First-principles data

formula  symmetry  system  theory  density of states within about 0.4 eV of the Fermi level [states/eV per atom]  interaction energy of the pair (negative for attraction) [eV]
orthorhombic La6Sc3CoPt5  No. 65  closely spaced impurity pair  r2SCAN  0.949  0.063